Calculated properties

compound; symmetry; method; result
Al8 Cu4 Y1; I4/mmm, no. 139; r2SCAN; "plasma energy 4.5 eV; root mean square Fermi speed 0.69 ×10⁶ m/s; coupling weighted logarithmic mean phonon energy 23 meV; coupling weighted root mean square phonon energy 28 meV; lambda times mean square phonon energy 190 meV²; phonon energy below which half of lambda lies 22 meV"
Ag1 Ca1; Cmcm, no. 63; r2SCAN; "plasma energy (a) 4.4 eV; plasma energy (b) 4.6 eV; plasma energy (c) 6.0 eV"
Al1 Ga2 Ta1; I-4m2, no. 119; r2SCAN; "plasma energy 2.2 eV; root mean square Fermi speed 0.41 ×10⁶ m/s; states of both spins at Fermi level 0.16 per eV per atom; electron phonon coupling lambda 0.12; transport electron phonon coupling 0.12; phonon energy below which half of the transport coupling lies 21 meV"
Bi1 La5 Te4; I4/mmm, no. 139; PBEsol + SOC; "plasma energy (a) 4.3 eV; plasma energy (c) 3.8 eV"
Nb15 Ru1; Pm-3m, no. 221; r2SCAN; "plasma energy 7.1 eV; root mean square Fermi speed 0.53 ×10⁶ m/s; coupling weighted logarithmic mean phonon energy 15 meV; coupling weighted root mean square phonon energy 18 meV; lambda times mean square phonon energy 330 meV²; phonon energy below which half of lambda lies 18 meV"
Mo2 Si1; I4/mcm, no. 140; r2SCAN; "plasma energy 4.8 eV; root mean square Fermi speed 0.44 ×10⁶ m/s; states of both spins at Fermi level 0.67 per eV per atom; electron phonon coupling lambda 0.67; transport electron phonon coupling 0.71; phonon energy below which half of the transport coupling lies 20 meV"
NaCl-type ThSe; -; PBEsol + SOC; "plasma energy 5.5 eV; root mean square Fermi speed 0.64 ×10⁶ m/s; coupling weighted logarithmic mean phonon energy 7.1 meV; coupling weighted root mean square phonon energy 11 meV; lambda times mean square phonon energy 42 meV²; phonon energy below which half of lambda lies 7.4 meV"
Hf; P63/mmc, no. 194; r2SCAN; "plasma energy (a) 4.8 eV; plasma energy (c) 3.6 eV"